Calculated properties

With r²SCAN+U, we obtain for CsFeF4 in Pmma an energy separation to the next valence band of the same spin of 0.00 eV.
With r2SCAN meta-GGA, we obtain for NaEuGeO4 in Pnma a me* (DOS) of 11 m0, an electron effective density of states (Nc) at 300 K of 9.3e+20 per cm³, an energy offset of the next same-spin conduction band of 0.00 eV, an energy separation to the opposite-spin conduction band minimum of 3.21 eV, a hole effective mass of 2.7 m0 and a m*_DOS,h of 2.3 m0.